Simulation summary

Q: What does rev-vdW-DF2 give for the reaction Al(CH3)I* → AlI* + CH3* on Mo(111) (remark: this method puts whole depositions too far uphill)?
A: The reaction energy E_rxn, non-interacting separate adsorbates is -0.08 eV.

Q: What does LDA on r2SCAN+rVV10 geometries give for an isolated slab with 6 metal-atom layers built from bulk ferroelectric Pca21 HfO2 in the (001) orientation (polar axis c, 1×2 cell, with 2 × (OH⁻ added on the positive face and H⁺ added on the negative face), doped with 1 Al for Hf and 1 F for O per 52 Å² cell, dopants in the outermost cation layer at the polarization's positive face) (remark: not checked against measurements)?
A: The solution energy (taking up corundum and HF and giving off monoclinic HfO2 and H2O) is -1.252 eV per Al.

Task: estimate the HSE06 on r2SCAN geometries result for an In atom (with a share of the trapped electrons; neighbours O at 2.15, 2.17, 2.19 and 2.36 Å; nearest metal In at 3.11 Å; 3.06 Å from the defect) at interstitial H (charge -1; as a hydroxyl; nearest metals Zn at 2.4 Å, In at 2.6 Å, In at 2.7 Å, In at 2.7 Å and In at 2.8 Å) in amorphous In-Ga-Zn oxide (In:Ga:Zn = 5:1:3) (remark: such values missed their lab check, which had only other elements; a learned potential made the glass; it may ionize in a larger cell; metals trap two of the electrons, and in HSE06 such forms are almost never as stable as charge +1; the sign means little, as η is near 1).
Answer: QCC C_Q for In-115 159 MHz and electric field gradient asymmetry parameter 0.96

Q: What does PBEsol on rescaled r2SCAN geometries give for one nitrogen atom captured by a single vacancy in Al in Fm-3m, #225 (N at a site neighboring 4 Al) (remark: not checked against measurements; a site further from the vacancy may bind it more)?
A: The Eb of interstitial N to the vacancy (no ZPE, Eb > 0 for attraction) is -0.04 eV and the vacancy trap binding energy for the nitrogen interstitial (attraction positive, r2SCAN ZPVE included) is -0.04 eV.

Task: estimate the ωB97X-D3(BJ) result for gaseous Sn(OMe)2⁺ (doublet, rearranged, cation of: dimethoxotin).
Answer: shortest d(Sn–O) 1.948 Å

Task: estimate the DFT (r2SCAN) result for V_O near the a-Al2O3/a-SiO2 interface (distance to interface 2 = 5.9 Å, in a-SiO2, Si coordination number 2, EF − E_VBM(a-Al2O3) = 0, μ from the O2 molecule) (remark: one site in one model; not checked against measurements).
Answer: defect formation energy E_f for q = 0 5.31 eV

Task: estimate the transition-state theory on r2SCAN+rVV10 result for the reaction O-H* + Hf(MeCp)2Me(OMe) → O-Hf(MeCp)2Me* + MeOH (Hf(MeCp)2Me(OMe) = methoxo(methyl)bis(methylcyclopentadienyl)hafnium) at a full inhibitor layer of trimethoxy(propyl)silane (bound by Si(nPr)(OMe)3 + H* → SiC5H13O2* + CH4O; 2.5 per nm²) on a-HfO2 slab with 6.7 surface OH per nm² (supercell area 1.19 nm², p_gas = 10 Pa) (remark: not checked against measurements; a structure isn't fully relaxed; from a constrained structure, not a true saddle; one patch of a glass that a learned potential made; the final products' energy is unknown; with estimated vibrations).
Answer: log₁₀ of the net reaction rate per surface site (s⁻¹) at 150 °C, side reactions ignored -50.4, log₁₀ of the net reaction rate per surface site (s⁻¹) at 250 °C, side reactions ignored -41.5 and log₁₀ of the net reaction rate per surface site (s⁻¹) at 350 °C, side reactions ignored -35.5

Q: What does rev-vdW-DF2//r2SCAN+rVV10 give for tetrakis(dimethylamido)titanium adsorbed on a full inhibitor layer of bis(dimethylamino)dimethylsilane (bound by SiMe2(NMe2)2 + H* → SiC4H12N* + C2H7N; 2.1 per nm²), less one molecule per cell, on a-SiO2 slab with 4.1 surface OH per nm² (lateral cell area: 1.45 nm²) (remark: not checked against measurements; one patch of a glass that a learned potential made; the reference layer relaxed to a lower form; the slab has a lower form)?
A: The E_ads of the molecule (negative = bound) is -0.65 eV.

Q: What does RPBE on rescaled r2SCAN geometries give for an unsupported 0.5-nm-thick nanosheet with (100) faces, made of CuAl2 in I4/mcm, #140 (5 atomic planes thick, aluminum outermost on each side, initially 1.09 Å from the aluminum plane beneath, conduction along [001] at 300 K) (remark: not checked against measurements)?
A: The ballistic conductance divided by width (Gb/W) is 9.33 G₀/nm, the conductance per unit cross-section in the ballistic limit is 1.42 ×10¹⁵ S/m², the per-area ballistic conductance ratio (G/A)/(G/A)_bulk is 1.26 and the fraction of bulk conductivity at the same constant scattering time is 1.08.

Task: estimate the r2SCAN+rVV10 result for t-ZrO2:Sr (P42/nmc) with 3.12% Sr on the cation sublattice and 1.56% charge-compensating V_O on the O sublattice (0% biaxial strain relative to the polar phase's (001) plane, lowest-energy orientation for this phase, one Zr31SrO63 SQS cell) (remark: not checked against measurements).
Answer: one third of the trace of the optical dielectric tensor 5.01

Task: estimate the DFT (r2SCAN) result for the 11 O atoms (those within 4 Å of the defect) at an O vacancy (charge +2; the missing O was bonded to 1 In and 3 Ga; nearest metals In at 2.0 Å, Ga at 2.3 Å, Ga at 2.5 Å, Ga at 2.6 Å and Ga at 2.9 Å) in amorphous In-Ga oxide (In:Ga = 1:1) (remark: not checked against measurements; a learned potential made the glass; without the cell's charged background, about 0.2 eV higher per unit of positive charge).
Answer: initial-state contribution to the mean oxygen 1s binding-energy shift from the same atoms in the absence of the defect 0.09 eV

Q: What does DFT (r2SCAN) give for an In atom (neighbours O at 2.10, 2.12, 2.16, 2.23, 2.24 and 2.41 Å; nearest metal Zn at 2.95 Å; 4.71 Å from the defect) at an O vacancy (charge +1; the missing O was bonded to 1 Ga and 3 Zn; nearest metals Ga at 1.8 Å, Zn at 2.1 Å, Zn at 2.9 Å, Zn at 3.1 Å and Ga at 3.3 Å) in amorphous InGaZnO4 (cooled at 3 K/ps) (remark: not checked against measurements; a learned potential made the glass; it may ionize in a larger cell; this method's Ga and In couplings were 30 to 70% too small in two measured radicals; the isotropic part lacks core polarization; this form is never the stable one in HSE06)?
A: The isotropic hyperfine parameter a for In-115 is 58.1 MHz, the principal value of A(¹¹⁵In) with the smallest magnitude is 57.0 MHz, the principal ¹¹⁵In hyperfine coupling constant of intermediate magnitude is 57.4 MHz and the strongest principal hyperfine coupling to the indium-115 nucleus is 60.0 MHz.